When tetragonal Ti5RhPd4 [P4/mmm, no. 123] is calculated with DFT (r2SCAN), the mean Bader charge (Ti) is 1.29 e, the mean Bader charge (Rh) is -1.45 e and the mean Bader charge (Pd) is -1.25 e.
We ran DFT (r2SCAN) on tetragonal Mn3Co4Al [I4/mmm, no. 139] and found that its nearest neighbours (Mn–Co) is 2.43 Å and its nearest neighbours (Co–Al) is 2.47 Å.
We ran DFT (r2SCAN) on monoclinic Na4CdUO6 [C2/m, no. 12] and found that its mean Bader basin volume (Na) is 7.8 Å³, its mean Bader basin volume (Cd) is 15.6 Å³, its mean Bader basin volume (U) is 14.2 Å³ and its mean Bader basin volume (O) is 15.5 Å³.
When tetragonal CaAu2Ge2 [I4/mmm, no. 139] is calculated with DFT (r2SCAN), the states at Fermi level with spin-orbit coupling is 0.28 per eV per atom.